Calculated properties

PBEsol ΔSCF on r2SCAN+rVV10 geometries predicts that a Si atom (in Cl5Si2; bonded to 2 Cl and Si, and to Si of the surface) of reacted Si2Cl6 (split into Cl5Si2 (on Si) and Cl (on Si)) on clean (100) surface of silicon with p(2×2) ordering of buckled dimers (surface coverage 0.85 nm⁻²) (remark: not checked against measurements; other products may be lower) has a ΔEB(Si 2p3/2) relative to Si coordinated by 3 Cl and one Si in Si2Cl6 gas of -2.45 eV.

rev-vdW-DF2 gives the reaction CCHCHCHC* → CHCHCHC* + C* on Si-terminated hexagonal MoSi2(10-11) (remark: the saddle has no imaginary mode on a rigid slab; the surface itself rearranges; the barrier may be too low, as DFT didn't follow the whole path) a length of the breaking C-C bond at the TS of 2.56 Å, a net adsorbate charge at the transition state from Bader analysis of -4.42 e and an E_ZPE(TS) − E_ZPE(IS) of -0.11 eV.

RPBE//rev-vdW-DF2 predicts that the reaction Ru(cyclo[CCHCHCHCH])(Cp)* → Ru(Cp)* + cyclo[CCHCHCHCH]* on Ru(10-11) has a forward barrier Ea,fwd, referenced to the adsorbed reactant of 0.68 eV.

r2SCAN ΔSCF on r2SCAN+rVV10 geometries predicts that a surface Si atom (bonded to 3 Co and 3 Si, and to Cl of the adsorbate; level with the adsorbate-free surface's top heavy atom) beside reacted SiHCl3 (split into Cl2Si (on Co and Si), H (on Si) and Cl (on Co and Si)) on clean CoSi2(111) with the surface stacking sequence Si/Co/Si (surface coverage 0.91 nm⁻²) (remark: its lab check passed, but had no case like this; other products may be lower) has a BE(Si 2p3/2) relative to the Fermi edge with single-line experimental calibration of 99.65 eV, a Si 2p3/2 relative binding energy (substrate line set to zero) of 0.26 eV, an initial-state contribution to the substrate-referenced silicon 2p3/2 binding-energy shift of 0.34 eV and a Si 2p3/2 XPS shift due to final-state effects, measured from the substrate's own peak of -0.08 eV.

DD-PBE0 on HSE06 geometries gives a boron substitutional on carbon neighboring oxygen at an interstitial site in 4H-CSi (polytype: 4H, defect charge: 0, total spin: 1/2, C site: hexagonal, approx. defect point group: Cs) (remark: this charge is never the stable one) a combined contribution of all boron atoms to the net spin magnetisation of 0.42 electrons, a combined contribution of all carbon atoms to the net spin magnetisation of 0.23 electrons, a combined contribution of all oxygen atoms to the net spin magnetisation of 0.09 electrons and a combined contribution of all silicon atoms to the net spin magnetisation of 0.25 electrons.

r2SCAN ΔSCF on r2SCAN+rVV10 geometries gives a surface Ti atom (bonded to H and 8 Si, and to C of the adsorbate; level with the adsorbate-free surface's top heavy atom) beside reacted Pt(MeCp)Me3 (split into C3H9Pt (on Si and Ti) and C6H7 (on Ti)) on clean (001) face of TiSi2 in the C54 structure (surface coverage 0.64 nm⁻²) (remark: its lab check passed, but had no case like this; the thin slab distorts; the surface is metastable, as it has a lower form; other products may be lower) a Ti 2p3/2 relative binding energy (substrate line set to zero) of 0.74 eV, an initial-state contribution to the substrate-referenced titanium 2p3/2 binding-energy shift of 1.09 eV and a Ti 2p3/2 XPS shift due to final-state effects, measured from the substrate's own peak of -0.35 eV.

r2SCAN molecular dynamics gives one impact of a neutral 25 eV Ar atom on fluorinated monoclinic HfO2(-111), with 18.3 F per nm² (incident along the normal, aimed at a point 0.1 Å from the highest Hf atom, on a line that passes 0.54 Å from F 1.8 Å above the top and 0.10 Å from Hf at the top, slab at 0 K, depths below the host's highest atom, negative above it) (remark: one trajectory, not a mean) a projectile kinetic energy at 1.2 fs of 25.01 eV, a projectile kinetic energy at 7.1 fs of 24.85 eV, a projectile kinetic energy at 13.1 fs of 23.01 eV, a projectile kinetic energy at 19.7 fs of 13.23 eV, a projectile kinetic energy at 21.4 fs of 10.49 eV and a projectile kinetic energy at 30.5 fs of 5.75 eV.

r2SCAN predicts that an O atom (neighbours Zn at 1.95 Å (which has 4 O), Zn at 2.00 Å (4 O), In at 2.20 Å (4 O), In at 2.23 Å (6 O); 3.61 Å from the defect) at an O vacancy (charge +1; the missing O was bonded to 2 In and 2 Zn; nearest metals In at 1.8 Å, Zn at 2.0 Å, In at 2.6 Å, Zn at 3.0 Å and Zn at 3.0 Å) in amorphous In-Zn oxide (In:Zn = 1:2) (remark: a learned potential made the glass; this form is never the stable one in HSE06) has a l = 0 component of the spin population in the atom's PAW augmentation sphere of 0.004 electrons and a p-orbital spin population in the atom's PAW sphere of 0.070 electrons.

r2SCAN+rVV10 predicts that a vacancy of Pb paired with a vacancy of O at the head-to-tail 90° domain wall on (101) in tetragonal PbTiO3 (charge 0, defect at (0, 0, 0) and (-0.5, -0.5, 0) of the non-polar parent's cell, one defect per 89 Å² of wall) (remark: not checked against measurements) has a domain-wall binding energy of the defect (positive = bound) of 0.285 eV and an abs(ΔE) between the two domains of 0.385 eV.

rev-vdW-DF2 gives SiH3CH3* → CH3* + SiH3* on Ru/Si-terminated RuSi(110) with the CsCl structure (remark: it probably has a faster way to split) a C–Si distance in the transition state, breaking bond of 2.34 Å, a transition-state imaginary-mode wavenumber with immobile slab atoms, sign dropped of 182 cm⁻¹, a net adsorbate charge at the transition state from Bader analysis of -0.05 e and an E_ZPE(TS) − E_ZPE(IS) of -0.06 eV.

HSE06+rVV10 on r2SCAN+rVV10 geometries gives an isolated Hf atom on unsupported graphene with a divacancy whose rim has 4 C sites occupied by O (remark: the same calculation in r2SCAN+rVV10 missed its lab check; a lower state that displaces an atom of the sheet isn't counted) an E_sheet + E_free atom − E_sheet+atom at the most stable site of 5.70 eV and an energy of the lowest-energy site referenced to the adatom on the pristine sheet of -4.08 eV.

HSE06 predicts that a gold substitutional on hafnium in HfO4Zr (space group P-1) (chemically ordered alloy) has a nearest-neighbor Au-O distance (charge state +1) of 1.95 Å, a magnitude of the Au displacement from its lattice site for defect charge +1 of 0.29 Å, a nearest-neighbor Au-O distance (charge state -1) of 1.94 Å, a magnitude of the Au displacement from its lattice site for defect charge -1 of 0.80 Å, a nearest-neighbor Au-O distance (charge state -2) of 2.05 Å and a magnitude of the Au displacement from its lattice site for defect charge -2 of 0.69 Å.